DFT results

* Hf3Si2(100)/potassium nitrate (11-20) interface: r2SCAN+rVV10 (remark: this method failed a lab check: work of separation) W_sep 3.73 J/m²
* Y3Si5 on InAs(001): r2SCAN interface energy E_int 0.52 J/m²